{"formula": "SiC (silicon carbide)", "sg": "P63mc", "case": "substitutional Cu on the Si site at the C core of the basal 90° Shockley partial dislocation, 4H polytype, Burgers vector 1/3⟨1-100⟩, line along ⟨11-20⟩, glide plane (0001), core structure: glide set, with the single-period reconstruction, one defect per 12.3 Å of line", "xc": "r²SCAN", "distance from Cu to its nearest atom (in the bulk, charge -1) [Å]": 1.99, "Löwdin charge of Cu (in the bulk, charge -1) [e]": 1.12, "Hirshfeld moment of Cu (in the bulk, charge -1) [μB]": 0.62}
{"formula": "adlayer of CuCp on Al/Cu-terminated η2-CuAl(001) (axes b < c < a)", "case": "1.23 nm² cell", "xc": "rev-vdW-DF2", "work function (3.2 per nm²) [eV]": 4.15, "mean Bader charge per adsorbate (3.2 per nm²) [e]": -0.80, "work function (4.1 per nm²) [eV]": 4.64, "mean Bader charge per adsorbate (4.1 per nm²) [e]": -0.73, "work function (4.9 per nm²) [eV]": 4.72, "mean Bader charge per adsorbate (4.9 per nm²) [e]": -0.62}
{"formula": "wurtzite gallium(III) nitride", "case": "substitutional phosphorus impurity at the nitrogen site complexed with a substitutional beryllium impurity at the gallium site (PN–BeGa), charge +1, C1 symmetry, local vibrational mode: the 4th highest of 8, mostly of atoms other than the defect's Be, in a phonon gap", "xc": "r²SCAN", "share of the mode's kinetic energy (on an N 1.73 Å from the defect's Be)": 0.45, "share of the mode's kinetic energy (on a P 2.14 Å from the defect's Be)": 0.34, "share of the mode's kinetic energy (on the defect's Be)": 0.07, "share of the mode's kinetic energy (on a nearby Ga)": 0.04, "share of the mode's kinetic energy (on an N 1.68 Å from the defect's Be)": 0.02}
{"formula": "aqueous conversion of [Co(C10H8N2)(H2O)4]²⁺ (octahedral, quartet, ligand bound by 2 ring N) to [Co(C10H8N2)(H2O)3]²⁺ (trigonal bipyramidal, quartet, ligand bound by 2 ring N)", "case": "balanced by liquid water; ligand, in any protonation state: 2,2′-bipyridine", "xc": "PBE0-D3(BJ)/SMD//B3LYP-D4 with no outer waters", "remark": "not checked against measurements", "standard Gibbs energy change at 25 °C [kJ/mol]": 7.6}
{"formula": "V_O defect in amorphous In-Ga oxide, In/Ga = 1/5", "case": "180-atom sample no. 6", "xc": "r2SCAN + transition-state theory", "remark": "a learned potential made the glass; not checked against measurements; corrected for the glass's own relaxation", "log10 of the diffusivity's Arrhenius prefactor in cm²/s (charge +2, 100 to 400 °C)": -0.6}
{"formula": "trisilylamine adsorbed on Si(111), with one Cl on each top Si atom", "case": "coverage 0.87 per nm², intact", "xc": "RPBE-D3//r2SCAN+rVV10", "remark": "not checked against measurements", "adsorption energy (negative if bound) [eV]": -0.35}
{"formula": "the aqueous cleavage of the Si-N bond of Si(NH2)(OH)2-N(SiH3)2 (a cluster model of silicon nitride) by two HF", "case": "3 further explicit waters, etchant at 1 mol/L, its parts already together, associative path", "xc": "ωB97M-V/SMD//B3LYP-D4", "remark": "this method missed its lab check; the change with temperature is unreliable; probably overstates the barrier, as another protonated group would leave first; ωB97M-V's Si-N barriers are far below those from measured etch rates", "Gibbs energy barrier at 80 °C (largest rise from the reactants or any minimum reached first) [kJ/mol]": 41.4, "log10 of the Eyring rate per bond in s⁻¹ (80 °C, 1 mol/L of preassociated etchant)": 6.7}
{"formula": "Ta2C", "sg": "P-3m1", "case": "Pt on Ta's site", "xc": "RPBE on r2SCAN geometries", "remark": "not checked against measurements", "solution energy (against bulk Pt and bulk Ta) [eV]": 2.19}
{"formula": "C (carbon)", "sg": "Fd-3m", "case": "nitrogen substitutional complexed with a nitrogen substitutional (NC–NC), charge +1, spin 1/2, about D3d symmetry, nucleus: C with 4 C at 1.53 to 1.54 Å, 2.92 Å from the atom with the most spin, mean of 6 alike", "xc": "HSE06", "isotropic ¹³C hyperfine coupling a [MHz]": 0.43, "axial ¹³C hyperfine coupling b (A∥ = a + 2b) [MHz]": 0.50, "net spin on the atom (in its Voronoi cell) [electrons]": 0.000}
{"formula": "periclase (magnesia)", "case": "substitutional titanium impurity at the magnesium site complexed with a substitutional aluminum impurity at the magnesium site (TiMg–AlMg), charge 0, spin 3/2, about C2v symmetry, nucleus: Ti with 6 O at 2.23 to 2.24 Å, part of the defect and with the most spin", "xc": "r2SCAN on HSE06 geometries", "remark": "not checked against measurements; the sign means little, as η is near 1", "quadrupole coupling eQVzz/h of ⁴⁷Ti [MHz]": -15.3}
{"formula": "cubic gallium(III) arsenide", "case": "interstitial hydrogen complexed with a gallium vacancy defect (H_i–Vac_Ga), charge -2, C3v symmetry", "xc": "RPBE at r2SCAN's lattice", "bond length H-As (at the defect, 64-site cell, one k-point) [Å]": 1.528}
{"formula": "isolated Fe atom adsorbed at the B-type ledge of Ru(0001) (triangular microfacet geometry)", "xc": "transition-state theory on r2SCAN+rVV10 with PBEsol's prefactor", "remark": "this method missed its lab check on barriers; the program warned about an electronic state; the slab's magnetism may be an artefact", "rate per path of hopping along the step's foot (25 °C) [s⁻¹]": 570, "rate per path of hopping along the step's foot (100 °C) [s⁻¹]": 49000, "rate per path of hopping along the step's foot (250 °C) [s⁻¹]": 8e+06, "rate per path of hopping along the step's foot (400 °C) [s⁻¹]": 1.3e+08}
{"formula": "SiHCl3* on Si-terminated PtSi(011) (b < a < c) at a preadsorbed F coverage of 5.1 nm⁻²", "case": "1.58 nm² cell", "xc": "rev-vdW-DF2", "remark": "this method missed its lab check on clean surfaces", "adsorption energy (negative if bound) [eV]": -0.34, "change in adsorption energy from the clean surface (positive if weaker) [eV]": 0.03}
{"formula": "B segregant at the N-terminated Cu(111)/WC-type TaN(0001) coincidence interface", "case": "one solute atom per 0.66 nm², matched at 4:3 surface cells, rotated by 30°, TaN strained by -0.6% and -0.6%", "xc": "r²SCAN", "remark": "not checked against measurements; an idealized interface, with no sites tried inside the TaN", "segregation energy from an interstitial site in bulk Cu (negative if bound) (most stable site) [eV]": -1.67}
{"formula": "In-Ga-Zn oxide (amorphous, 1:1:4 metal atomic ratio)", "case": "Zn atom (bonded to 4 O; 3.07 Å from the defect) at an O vacancy holding two H (charge +2; as one H on metal and a hydroxyl; the missing O was bonded to 2 In and 2 Zn; nearest metals In at 1.9 Å, Zn at 2.1 Å, Zn at 2.2 Å, Ga at 3.1 Å and In at 3.2 Å)", "xc": "LAK on r2SCAN geometries", "remark": "such values missed their lab check; a learned potential made the glass", "quadrupole coupling C_Q of ⁶⁷Zn [MHz]": 16.0}
{"formula": "Bi-doped rutile TiO2 with 1 Bi replacing Ti and 1 interstitial H per 16 formula units", "case": "lowest arrangement found, stress-free, space group P1, the ideal rutile cell's axes a ≤ b, single domain at 0 K and fixed strain", "xc": "LDA", "remark": "the same calculation in r2SCAN+rVV10 missed its lab check; the rutile cell can't hold a distortion that may lower it; functionals disagree on how polar it is; the cell is polar, so this may be a frozen ferroelectric's response; undoped rutile TiO2 comes out much too soft", "lowest principal static permittivity": 138, "middle principal static permittivity": 219, "highest principal static permittivity": 289}
{"formula": "second transition structure along the aqueous reaction pathway for water-induced Al–Sb scission in AlSb modeled as an AlCl2(H2O)-SbH2 cluster", "case": "3 further explicit waters, in pure water, hydrolysis; at this point: H transfer", "xc": "ωB97M-V/SMD//B3LYP-D4", "intrinsic atomic orbital charge on the central Al [e]": 1.21, "intrinsic atomic orbital charge on the leaving Sb [e]": -0.14}
{"formula": "Si-Si bond-breaking attack of HF2⁻(aq) on the Si(SiH3)F2-SiH3 cluster model of silicon", "case": "4 further explicit waters, etchant at 1 mol/L, an alternative to the lowest path found, associative path", "xc": "ωB97M-V/C-PCM//B3LYP-D4", "remark": "this method missed its lab check; rough, as a constrained structure stands in for a saddle", "Gibbs energy barrier at 25 °C (largest rise from the reactants or any minimum reached first) [kJ/mol]": 56.1}
{"formula": "P-stacked heterobilayer of GaSe-structured AlSe over PtSe2 with the AbC BccB stacking sequence", "case": "sites lettered from the bottom, anions in capitals, strained to a common lattice", "xc": "optB86b-vdW", "remark": "not checked against measurements", "electrostatic potential step (vacuum above minus below) [mV]": 164.4, "interlayer shear mode of rigid layers [cm-1]": 13.7, "interlayer breathing mode of rigid layers [cm-1]": 28.3}
{"formula": "the reaction Ta(CH3)3Cl2* → Ta(CH3)3Cl* + Cl* on Al-terminated Al3Ta(110) precovered with 17.9 Ta per nm²", "case": "1.4 nm² cell", "xc": "harmonic transition-state theory on rev-vdW-DF2", "remark": "this method missed its lab check on clean surfaces' barriers; may be too fast, as any rise to the separated fragments isn't counted", "log10 of the reaction probability per collision from the gas (300 °C)": 0.0}
{"formula": "amorphous gallium-zinc oxide (5:1 Ga:Zn)", "case": "O atom (bonded to 3 Ga; 3.43 Å from the defect) at an O vacancy (charge +2; the missing O was bonded to 2 Ga and 1 Zn; nearest metals Ga at 2.1 Å, Ga at 2.5 Å, Zn at 2.6 Å, Ga at 2.9 Å and Ga at 3.3 Å)", "xc": "r²SCAN", "remark": "not checked against measurements; a learned potential made the glass; includes a lasting rearrangement of the glass; without the cell's charged background, about 0.2 eV higher per unit of positive charge; with the core hole its sign may differ", "initial-state O 1s binding-energy shift (relative to its element's mean in the defect-free film) [eV]": 0.15, "initial-state O 1s binding-energy shift (relative to the same atom without the defect) [eV]": -0.06}
{"formula": "bare Cu(100) slab", "case": "C atom (in C5MoO5; bonded to O and Mo) of reacted Mo(CO)6 (split into C5MoO5 (on Cu) and CO (on Cu)), coverage 0.99 per nm²", "xc": "PBEsol ΔSCF on r2SCAN+rVV10 geometries", "remark": "its lab check passed, but had no case like this; other products may be lower; a charge-transfer final state, so the main line may lie higher", "core-level C 1s binding energy (from the Fermi level, calibrated to one measured line) [eV]": 286.18}
{"formula": "cubic gallium(III) phosphide", "case": "substitutional silver impurity at the gallium site (AgGa), net spin 1 μB at charge -1 and 0 μB at charge -2", "xc": "HISS", "remark": "such values missed their lab check", "emission width at 0 K (electron capture at charge -1) [eV]": 0.15, "emission width at 0 K (hole capture at charge -2) [eV]": 0.14}
{"formula": "cation-codoped polar orthorhombic ZrO2 containing Ca (3.12% of cation sites) and W (3.12% of cation sites)", "case": "stress-free, one quasi-random Zr30CaWO64 cell, lowest unconstrained path found for polarization reversal in 32 formula units", "xc": "r2SCAN+rVV10", "volume per cation site (at the transition state) [Å³]": 34.25, "calculated band gap (at the transition state) [eV]": 3.3}
{"formula": "reaction TaCp2* → Ta(Cp)* + (Cp)* on N-terminated ε-TaN(10-11)", "xc": "harmonic transition-state theory on rev-vdW-DF2", "remark": "this method missed its lab check on barriers; only an estimate, as no saddle converged", "log10 of the forward rate constant in s⁻¹ (200 °C)": 3.3, "log10 of the forward rate constant in s⁻¹ (300 °C)": 5.1, "log10 of the forward rate constant in s⁻¹ (400 °C)": 6.3, "log10 of the backward rate constant in s⁻¹ (300 °C, per site at unit coverages)": 2.1}
{"formula": "the aqueous cleavage of the Si-O bond of Si(OH)2-O in the ring Si(OH)2O(SiH2O)3 (a cluster model of SiO2) by H2F3⁻", "case": "3 further explicit waters, etchant at 1 mol/L, associative path", "xc": "ωB97M-V/C-PCM//B3LYP-D4", "remark": "this method missed its lab check; the change with temperature is unreliable", "log10 of the Eyring rate per bond in s⁻¹ (80 °C, 1 mol/L of etchant)": 3.7}
{"formula": "cubic cadmium telluride", "case": "substitutional phosphorus impurity at the tellurium site complexed with a substitutional phosphorus impurity at the tellurium site (PTe–PTe), charge +1, C2v symmetry, local vibrational mode: the 5th highest of 5, shared by the defect's P and P", "xc": "r²SCAN", "angle of the motion from a ⟨100⟩ direction (for one of the defect's two P) [degrees]": 27}
{"formula": "HfB2", "sg": "P6/mmm", "case": "Cl trapped at a vacancy of Hf, Cl next to 4 B and 2 Hf", "xc": "r²SCAN", "remark": "rough, from a coarse k-mesh", "relaxation volume [Å³]": 6.0}
{"formula": "zinc-blende InP", "sg": "F-43m", "case": "O on P's site next to P on In's site, charge +1, atom: P with 3 P at 2.25 Å, part of the defect", "xc": "HSE06 ΔSCF on r2SCAN geometries", "remark": "such values missed their lab check, which had only other elements; one k-point can split like atoms by about 0.3 eV", "core-level P 2p binding-energy shift (relative to the perfect crystal) [eV]": 2.06}
{"formula": "[Y(C2H4NO2)(H2O)6]²⁺(aq) ⇌ [Y(C2H4NO2)(OH)(H2O)5]⁺(aq) + H⁺(aq)", "case": "ligand, in any protonation state: glycinate", "xc": "ωB97M-V/C-PCM//B3LYP-D4 with no outer waters and a literature proton hydration energy", "remark": "the same calculation in ωB97M-V/SMD missed its lab check", "pKa at 25 °C": 4.1}
{"formula": "SiO2 (amorphous, densified)", "case": "reaction Si-O + HCl → Si-Cl + H-O of one molecule with one Si-O bond, at one 1.62 Å bond picked as typical, with the attacked Si bonded to 4 O, and the leaving O to 2 Si at an angle of 139° to the bond, in the product", "xc": "r2SCAN+rVV10", "remark": "the glass is a bond-switching model; the attacked bond doesn't fully break", "Bader charge of the attacked Si [e]": 3.23, "Bader charge of the leaving O [e]": -1.56, "Bader charge of the molecule's Cl [e]": -0.76, "Bader charge of the transferred H [e]": 0.70}
{"formula": "isolated neutral Lu–Ta atom pair", "case": "lowest electronic state found, relative to the separate atoms", "xc": "scalar-relativistic Hartree-Fock", "remark": "not checked against measurements; lacks spin-orbit coupling, which matters here", "interaction energy (1.8 Å apart) [eV]": 8.082, "interaction energy (2 Å apart) [eV]": 3.361, "interaction energy (2.2 Å apart) [eV]": 0.945}